* isolated-molecule (gas-phase) reaction Ti(CH₃CH(CH₃)O)4 + HCOOH → Ti(CH₃CH(CH₃)O)3(HCOO) + CH₃CH(CH₃)OH: ωB97M-V//ωB97X-D3(BJ) (remark: this method missed its lab check on activation energies; the saddle lies below the separated products) activation enthalpy at 298 K relative to the separated reactants on the singlet surface -69.2 kJ mol⁻¹
* clean a-Al₂O₃, reaction Al(acnac)* + Hacnac(g) → Al(acnac)2* + H* (on O) (acnac = 4-iminopent-2-en-2-olate) at a top Al atom (originally bonded to 3 O), 1.11 nm² cell: RPBE//r2SCAN+rVV10 (remark: not checked against measurements; a state may be metastable; crowded by its periodic images; one patch of a glass that a learned potential made) ligand uptake energy (negative = exothermic) -1.34 eV
* bixbyite Y₂O₃, yttrium-site bismuth, on the Y site with 6 O neighbours at a mean 2.28 Å, net spin 1 μB at charge -1 and 0 μB at charge -2, in a metastable form at charge -2: HISS (remark: one charge is never the lowest (negative U); such barriers missed their lab check, and real ones can be far lower) classical electron capture barrier at charge -1 from the configuration coordinate diagram 0.01 eV, Eb (Marcus), electron capture, q = -1 0.00 eV
* reaction Ni(CH2CHCH2)Cp(g) + AlI3(g) → NiAl(s) + CpH(g) + 1/2 CH2CHCHCH2(g) + 1/2 C2H2(g) + 3/2 I2(g): r2SCAN+rVV10//rev-vdW-DF2 (remark: this method missed its lab check, putting depositions too far uphill) ZPE-uncorrected reaction energy (electronic energies only) 2.63 eV, free energy of reaction, ΔGr, at 200 °C and a partial pressure of 1 bar for each gas 1.58 eV, free energy of reaction, ΔGr, at 300 °C and a partial pressure of 1 bar for each gas 1.38 eV, free energy of reaction, ΔGr, at 400 °C and a partial pressure of 1 bar for each gas 1.18 eV